First-principles data

According to DFT-r2SCAN, the Y<sub>Ca</sub>-O<sub>F</sub> associate in cubic calcium difluoride [Fm-3m] (q = +1, point group Cs) has a d(O–Y) at the defect of 2.297 Å and a total spin magnetic moment of 1 μB.